DFT results

Ta2Ir3Co3 (space group #6) by r2SCAN => mean Ta-site bond distance (CN = 12) 2.685 Å